| Formula | Symmetry | Case | Theory | V/N [Å^3/atom] |
|---|---|---|---|---|
| Na3TeF | No. 221 | +0.5% biaxial strain in the (001) plane | PET-MAD-S 1.6+D3(BJ) (machine-learned potential) | 19.5 |
| BaVO3 | No. 221 | -1.5% uniaxial strain along [111] | MACE-MPA-0 (machine-learned potential) | 12.8 |